DFT results

formula; space group; theory; binding energy of chains [meV/Å]
NbBr2F2; Immm, #71; r²SCAN+rVV10; 138